Computed values

At the DFT (PBEsol) level, cubic InRu<sub>2</sub>Pa (Fm-3m) (remark: doubtful: the average over energy may be far from the value at the Fermi level itself, and can even change the other way) shows an electronic density of states near the Fermi level (within about 0.2 eV) of 1.154 states/eV per atom and an average electron speed at the Fermi level of 1.250 10⁵ m/s.